Computed values

compound	space group	method	net moment [μB/atom]
GaCo2Sc6	Immm	r2SCAN	0.00
Fe3LaBa2O9	P-3m1	r2SCAN+U	0.00
YCoZn4	F-43m	r2SCAN	0.00
GaZnRuCo	I-4m2	r2SCAN	0.00
Co4Y2Ge3P	P4mm	r2SCAN	0.15
VNbAs2	Pnma	r2SCAN	0.00
Mo2CrAgO8	P-3m1	r2SCAN+U	0.00
K3MnZr2S6	C2/m	r2SCAN	0.00